DFT results

## hexagonal MnMg$_{15}$ in P$\bar{6}$m2, #187
BLYP results
electronic density of states near the Fermi level (within about 0.4 eV): 0.462 states/eV per atom
spin polarization around the Fermi energy: -22.93 %
maximum local spin moment: 3.552 μB